BaIrPtS4O2 (C2)
functional: SevenNet-0 (machine-learned potential)
atomic volume: 20.6 Å3/atom

BZrN2Cl (I-4m2), (100) surface, 5.9 Å film
functional: HSE06@PBE
calculated lowest direct bandgap: 3.547 eV

marcasite-type NiSe2 (Pnnm), (100) surface, 4.8 Å film
functional: LDA
electronic DOS in a window of about ±0.2 eV centered on the Fermi energy: 0.977 states/eV per atom

tetragonal AgAu<sub>2</sub> (I4<sub>1</sub>/amd), point defect Va<sub>Ag</sub>[0], 24-atom cell
functional: N12
electronic DOS in a window of about ±0.4 eV centered on the Fermi energy: 0.307 states/eV per atom